Calculated properties

At the GGA-PBEsol level, the (101) face of RhSb₂Ti₅ (I4/mcm) (6.9 Å thick layer) shows a surface formation energy of 1.79 J m⁻².